crystal & case & functional & remark & result \\
\hline
an In vacancy near the interface of Al2O3 on In0.5Ga0.5As(110) & 7.0 Å into the In0.5Ga0.5As from interface 2, the lower (110) face of In0.5Ga0.5As against Al2O3, at a site bonded to 4 As & r2SCAN & one site in one model; a metastable level in HSE06; the defect moves or rebonds away from this site; the same calculation in HSE06 missed its lab check & thermodynamic charge transition level ε(+3/+2) referenced to the In$_{0.5}$Ga$_{0.5}$As valence band maximum 0.12 eV \\
In on P's site near the interface of pseudomorphic In0.5Ga0.5As on InP(001) & 8.1 Å into the InP from interface 1, at a site bonded to 4 In & HISS & one site in one model; the same calculation in HSE06 missed its lab check & thermodynamic charge transition level ε(+1/0) referenced to the In$_{0.5}$Ga$_{0.5}$As valence band maximum 0.25 eV; thermodynamic charge transition level ε(0/-1) referenced to the In$_{0.5}$Ga$_{0.5}$As valence band maximum 0.60 eV \\